compound; symmetry; system; functional; remark; result
SrIr3Ga2; P6/mmm; -; PET-OMAD-S (machine-learned potential); -; compression modulus 164 GPa
calcium iridium nickel phosphide Ca2IrNi3P4; P-4m2; -; HSE06; -; formation energy from the elements -0.8 eV per atom
Ge6SnTe8; R-3; -; r²SCAN+rVV10; -; volume 31 Å^3/atom
cesium sodium osmium oxide CsNaOsO4; I-4; -; PBEsol; -; volume 23 Å^3/atom
Ag2LiSbTe4; I-42m; -; PBEsol; -; "second-order elastic constant C44 10.69 GPa; Poisson's ratio from the Hill-averaged bulk and shear moduli 0.383; longitudinal wave speed cL in a polycrystal 2.800 km/s; aggregate shear-wave velocity VS 1.219 km/s; Debye characteristic temperature from elastic data 128.9 K"
pyrochlore Bi2Sn2O7; -; (110)-plane biaxial strain: -1%; r2SCAN; -; conduction-band effective mass 0.39 m0
C3H6O; P21/c; under an applied pressure of 3 GPa; MS0; -; calculated band gap 4.2 eV
BeNaAgSiSe4; I-4; I-4-ordered, unlike-pair fraction 33%; SOGGA; doubtful: it includes the strain energy of another functional's geometry; energy measured from that of the I-4 ordering with an unlike-pair fraction of 100% 82.92 meV/atom
Ga3AlNAs3; R3m; -; vdW-DF-cx; doubtful: it includes the strain energy of another functional's geometry; formation energy from the elements -0.2 eV per atom
cubic perovskite SnTiO3; -; Pmmm prior to relaxation; PBEsol; -; energy relative to the P4mm phase 75.42 meV/atom
Ag3AuCd2O8; P-1; -1.2% biaxial strain in the (010) plane; PBEsol; -; volume 12 Å^3/atom
C3H5NTe2; P-1; -; optB86b-vdW; -; calculated lowest direct band-gap energy E_dir 1.931 eV
K4HF3; Pm-3m; -; PET-MAD-S 1.6 (machine-learned potential); -; compression modulus 29 GPa
rubidium silver fluoride RbAgF6; R-3; -; HSE06; -; volume 17 Å^3/atom
titanium niobium antimonide TiNbSb; I4mm; -; vdW-DF-cx; -; Debye characteristic temperature from elastic data 401.2 K
sodium silver gallium sulfide NaAgGa2S4; I-42m; -; HSE06; -; calculated band gap 2.4 eV